First-principles data

Co$_{3}$Hf$_{2}$Ni$_{4}$ (C2/m, #12) was studied in r²SCAN, where its cell volume per atom equals 12.5 Å^3/atom. LuRbSe$_{3}$Zn (Cmcm, #63) was studied in r²SCAN, where its cell volume per atom equals 28.0 Å^3/atom. CaGa2I6 (P42/m) was studied in r2SCAN+rVV10, where its cell volume per atom equals 42.7 Å^3/atom. Cd$_{12}$Se$_{16}$SnZn$_{3}$ (I$\bar{4}$3m, #217) was studied in r2SCAN+rVV10, where its cell volume per atom equals 27.6 Å^3/atom. Within r²SCAN, Ca8N5 (R-3) (no spin) is found to have a cell volume per atom of 19.3 Å^3/atom. C$_{3}$Hf$_{4}$ (R$\bar{3}$m, #166) was studied in r²SCAN, where its cell volume per atom equals 14.2 Å^3/atom. CdNa$_{6}$O$_{36}$Ru$_{5}$Sr$_{18}$ (P$\bar{3}$, #147) was studied in r²SCAN, where its cell volume per atom equals 14.1 Å^3/atom. Ba$_{4}$Cd$_{3}$Li$_{2}$P$_{6}$ (Cmcm, #63) was studied in r²SCAN, where its cell volume per atom equals 25.2 Å^3/atom. F$_{48}$In$_{8}$P$_{7}$Tc (P$\bar{1}$, #2) was studied in HSEsol, where its cell volume per atom equals 16.0 Å^3/atom. Cl$_{4}$K$_{2}$Mg (I4/mmm, #139) was studied in r2SCAN+rVV10, where its cell volume per atom equals 26.5 Å^3/atom. Gd15LuBi16O48 (R3) was studied in r²SCAN, where its cell volume per atom equals 15.8 Å^3/atom. Within r²SCAN, B$_{8}$Mn$_{3}$Mo$_{3}$ (Pmm2, #25) is found to have a cell volume per atom of 8.9 Å^3/atom. Within r2SCAN+rVV10, AsF$_{6}$NO$_{2}$ (P$\bar{1}$, #2) is found to have a cell volume per atom of 12.0 Å^3/atom. AsSY (Pnma, #62) was studied in r²SCAN, where its cell volume per atom equals 20.8 Å^3/atom. Within r²SCAN, AlBeLa$_{3}$S$_{7}$ (P6$_{3}$, #173) is found to have a cell volume per atom of 22.5 Å^3/atom. Within r2SCAN+rVV10, HgMg$_{2}$S$_{3}$ (Cc, #9) is found to have a cell volume per atom of 23.4 Å^3/atom.